Computed values

When RbK2VO4 in Cc is calculated with r2SCAN, the ρ_calc is 3.12 g/cm3, the energy relative to the most stable decomposition products is 37 meV/atom and the atomisation energy per atom is 4.63 eV per atom.

When Ca3Fe2O5Br2 in I4mm is calculated with r2SCAN linear response, mean field, the mean-field T_N from linear-response exchange constants is 1054 K.